## tetragonal SrRuSi3 in I4mm, As(Si) center (4-fold site), 1/27 substitution
DFT (r2SCAN) results
substitution energy: -0.28 eV